First-principles data

formula & system & method & remark & solute binding energy relative to a substitutional site in bulk NiSi₂, negative if bound [eV] \\
\hline
Sb substituting for Si at the Σ5 (310)[001] symmetric tilt grain boundary in fluorite NiSi₂ & substituting on the most compressed Si site, one solute atom per 0.92 nm² & DFT (r2SCAN) & not checked against measurements & 0.12 \\